According to r2SCAN+rVV10//rev-vdW-DF2, Cu(acac)2 adsorbed on Al/Cu-terminated η2-CuAl(001) (axes b < c < a) (acac: acetylacetonate) (remark: the same calculation in rev-vdW-DF2 missed its lab check on binding energies) has a harmonic free energy of adsorption at 10 Pa and 200 °C of -3.16 eV, a harmonic free energy of adsorption at 10 Pa and 300 °C of -2.87 eV and a harmonic free energy of adsorption at 10 Pa and 400 °C of -2.58 eV. At the r2SCAN+rVV10//rev-vdW-DF2 level, atomic F adsorbed on Al-terminated D023-ZrAl3(110) (remark: the same calculation in rev-vdW-DF2 missed its lab check on binding energies) shows a harmonic free energy of adsorption at 10 Pa and 200 °C of -4.65 eV, a harmonic free energy of adsorption at 10 Pa and 300 °C of -4.44 eV and a harmonic free energy of adsorption at 10 Pa and 400 °C of -4.23 eV. According to r2SCAN+rVV10//rev-vdW-DF2, Al(N(CH3)2)2(dmap) adsorbed on Al-terminated NiAl(100) (dmap: 1-dimethylamino-2-propoxide) (remark: the same calculation in rev-vdW-DF2 missed its lab check on binding energies) has a harmonic free energy of adsorption at 10 Pa and 200 °C of -1.89 eV, a harmonic free energy of adsorption at 10 Pa and 300 °C of -1.55 eV and a harmonic free energy of adsorption at 10 Pa and 400 °C of -1.22 eV.